First-principles data

When SnGeSi4 (Cm) (+1.6% uniaxial strain along [100]) is calculated with r2SCAN, the atomic volume is 25 A^3/atom.
We ran PBEsol on Zr5Sn3Se (P63/mcm) and found that its atomic volume is 21 A^3/atom.